DFT results

gas-phase protolysis Sc(MeCp)3 + HCOOH → Sc(HCOO)(MeCp)2 + MeCpH, MeCpH: 1-methylcyclopentadiene by ωB97X-D3(BJ) => Sc-C distance (reacting bond in the first reactant) 2.50 Å, Sc-C Mayer bond order (reacting bond in the first reactant) 1.63, Hirshfeld charge on the Sc in the first reactant 0.42 e, H-O distance (reacting bond in the second reactant) 0.97 Å, H-O Mayer bond order (reacting bond in the second reactant) 0.95